Calculated properties

Within r²SCAN+rVV10, the band of the Si-O stretch of OH bonded to Si (mixed with the motion of the slab's own bonds; 3 modes per cell) at the reacting site after the step O-H* + HfBr4 → O-HfBr3* + HBr on hydroxylated α-cristobalite SiO2(101) (single silanols, 4.9 OH/nm²) (in-plane cell area of 1.6 nm²) (remark: such values missed their lab check in r2SCAN+rVV10; the product may have lower forms) is found to have a min. harmonic freq. in the band of 930 cm-1, a maximum harmonic wavenumber among the band's modes of 988 cm-1, a harmonic vibrational wavenumber for light polarised along the surface normal of 946 cm-1 and a ν̃_harm for in-plane polarised light of 977 cm-1.